Task: estimate the r²SCAN with HSE06 band edges result for Cl on O's site in GaAl3O6 in P-1 (site 2i at 0.12 0.83 0.67, in the growth that favours it most) (remark: further charges may be stable).
Answer: ΔEf(q = +1) with the Fermi energy at the VBM -1.16 eV and ΔEf(q = -1) with the Fermi energy at the VBM 10.36 eV

Task: estimate the r2SCAN result for the Sc2Ni2In (110) surface in P4/mbm (outermost layer a half layer of In, subsurface Sc).
Answer: specific surface energy 1.61 J/m²

Task: estimate the r2SCAN result for the Mg3ZnO4 (11-1) surface in Cm (outermost layer Mg2O2, subsurface MgZnO2, from the bulk band edges).
Answer: conduction band minimum below the vacuum level 2.29 eV

Q: What does r²SCAN+rVV10 with HSE06 band edges give for an As vacancy (V_As) in AsP5 in Cm?
A: The (1−/0) charge transition level above the VBM is 0.05 eV and the (1−/0) charge transition level below the CBM is 0.72 eV.

Q: What does HSE06 give for the C–vacancy complex (C_O–V_O) in bixbyite indium sesquioxide?
A: The binding energy (energy cost of separating the pair) for EF at the CBM is 1.59 eV and the binding energy (energy cost of separating the pair) for neutral pair from neutral constituents is 1.59 eV.

Task: estimate the r2SCAN result for the beta-lithium metatitanate (13-3) surface in C2/c (outermost layer Li2TiO3, subsurface Li2TiO3).
Answer: specific surface energy 0.86 J/m²

Task: estimate the HSE06 result for the Ag6BiF12 (001) surface in P-1 (outermost layer F, subsurface Ag and F, from the bulk band edges).
Answer: conduction band minimum below the vacuum level 5.80 eV

Q: What does r2SCAN give for the LaFeGe3 (100) surface in I4mm (outermost layer LaFeGe3, subsurface LaFeGe3)?
A: The work function Φ is 3.74 eV.

Q: What does r²SCAN+U give for a random substitutional alloy of (V0.75Ga0.25)2O3 in C2/c?
A: The formation energy is -2.41 eV per atom.

Task: estimate the r2SCAN result for a random substitutional alloy of Lu2RuSnO7 in Fd-3m.
Answer: formation energy -2.60 eV per atom

Task: estimate the r2SCAN result for a dilute Ta impurity in ε1-copper germanide in Pmmn (remark: it replaces Cu; with a chemical potential of 0.0 eV for the replaced atom).
Answer: solution energy relative to the elemental solute 0.72 eV

Task: estimate the r2SCAN result for the MgZnO2 (100) surface in Pna21 (outermost layer MgZnO2, subsurface MgZnO2, from the bulk band edges).
Answer: ionization potential 6.09 eV

Task: estimate the r²SCAN+U+rVV10 result for CoTc2O8 in P-3m1.
Answer: shortest Tc–O distance 1.69 Å and shortest Co–O distance 2.03 Å

Task: estimate the HSE06 result for the Si–Y complex (Si_Al–Y_Al) in aluminum nitride.
Answer: (0/1+) charge transition level above the VBM 5.23 eV, (0/1+) charge transition level below the CBM 0.37 eV, (1−/0) charge transition level above the VBM 5.38 eV and (1−/0) charge transition level below the CBM 0.21 eV

Q: What does HSE06 give for the Sr6Co(CN2)2N3 (110) surface in P21212 (outermost layer Sr, subsurface N, from the bulk band edges) (remark: The ionisation energy lies outside the usual range, so it may be wrong)?
A: The ionization potential is 2.68 eV.

Q: What does r²SCAN with HSE06 band edges give for N on O's site in Ag6W3O8(TeO3)4 in C2/c (site 8f at 0.23 0.41 0.45)?
A: The ZPL (e⁻ capture at q = 0) is 2.93 eV, the structural relaxation energy after a defect of charge 0 captures an electron is 0.73 eV, the average phonon energy ⟨ħω⟩ for electron trapping at a defect of charge 0 is 57 meV, the configuration-coordinate crossing-point barrier for electron capture by the 0 charge state is 1.68 eV, the PL peak position for radiative electron capture by the 0 charge state is 2.21 eV and the full width at half maximum of the emission band at 300 K for electron capture at charge 0 is 0.53 eV.